Simulation summary

am-InGaZnO4, Ga atom (neighbours O at 1.88, 1.90, 1.96 and 2.00 Å; H at 1.68 Å; nearest metal In at 2.95 Å; 1.68 Å from the defect) at an O vacancy holding two H (charge +2; as one H on metal and a hydroxyl; the missing O was bonded to 2 In, 1 Ga and 1 Zn; nearest metals Ga at 2.0 Å, In at 2.2 Å, Zn at 2.5 Å, In at 2.5 Å and Zn at 3.2 Å) / HSE06 ΔSCF on r²SCAN geometries (remark: not checked against measurements; a learned potential made the glass; without the cell's charged background, about 0.2 eV higher per unit of positive charge) / XPS chemical shift ΔEb of the Ga 2p level relative to its mean in the defect-free film 0.10 eV